Calculated properties

HSE predicts that tetragonal Pd3ZnIn2 (P4/mmm, No. 123) has a DOS near E_F (about ±0.4 eV) of 0.297 states/eV per atom.